{"formula": "hexagonal ordered W0.4Mo0.6N", "sg": "P-6m2", "case": "phosphorus-for-nitrogen substitution (PN) (site 1 of 3), 20% P-doped", "xc": "HSE06", "electronic density of states near the Fermi level (within about 0.4 eV) [states/eV per atom]": 0.462}
{"formula": "KIrSe2", "sg": "R-3m", "xc": "LDA", "directionally averaged hole effective mass (harmonic mean) [m_e]": 0.818}
{"formula": "Y3RhPd2Sn3", "sg": "P-62m", "case": "(10-10) surface, 19.5 Å film", "xc": "HSE06", "remark": "doubtful: it includes the strain energy of another functional's geometry", "surface energy σ [J m⁻²]": 1.4}
{"formula": "hexagonal ScTi3In3", "sg": "P6_3/m", "case": "(10-11) surface, d_slab = 7.8 Å", "xc": "PBEsol", "surface energy σ [J m⁻²]": 1.5}
{"formula": "NbRhNi2", "sg": "Pmmn", "case": "(100) surface, 8.5 Å film", "xc": "SOGGA", "work function [eV]": 5.0}
{"formula": "monoclinic Ag2CdSnTe3Se", "sg": "Cm", "xc": "HSE06", "strong optical absorption onset E_onset at 10 μm⁻¹ [eV]": 1.913, "spectral reflectance at 589 nm [%]": 26.89, "refractive index n (λ = 589 nm)": 2.993, "589 nm extinction coefficient": 0.655, "refractive index n (λ = 193 nm)": 1.942, "193 nm extinction coefficient": 1.912}
{"formula": "triclinic FeAsO4", "sg": "P-1", "case": "manganese-for-iron substitution (MnFe), substituted fraction x = 1/10", "xc": "LDA", "remark": "doubtful: it includes the strain energy of another functional's geometry", "substitution energy [eV]": -1.0}
{"formula": "Ba2SrAu6", "sg": "P-31m", "case": "neutral O interstitial, 27-atom cell", "xc": "r2SCAN", "largest displacement of a host atom [Å]": 0.662}